First-principles data

At the RPBE//r2SCAN+rVV10 level, the reaction O-SiMe2(NMe2)* + H2O + H2O → O-SiMe2(OH)* + HNMe2 + H2O (co-reactant's ligand exchange; following O-H* + SiMe2(NMe2)2 → O-SiMe2(NMe2)* + HNMe2; the grafted Si is bonded to one O of the surface) on alpha-cristobalite SiO2 (101) surface, single silanol coverage 4.9 /nm² (periodic surface cell, 1.63 nm²) (remark: r2SCAN+rVV10 missed its lab check on barriers) shows an activation barrier (from the adsorbed state) of 0.93 eV, a transition-state energy (relative to the separated reactants) of 0.69 eV, a reverse barrier (from the adsorbed products) of 1.61 eV and an overall barrier (largest rise from any state to a later one, desorption included) of 0.93 eV.
At the rev-vdW-DF2//r2SCAN+rVV10 level, the reaction Si-H* + SiHCl3 → Si-SiHCl2* + HCl on H-capped silicon (100)-(2×1) surface, one H on each atom of the dimers (simulation cell cross-section 1.18 nm²) (remark: r2SCAN+rVV10 missed its lab check on barriers) shows an activation barrier (from the adsorbed state) of 1.80 eV and a transition-state energy (relative to the separated reactants) of 1.49 eV.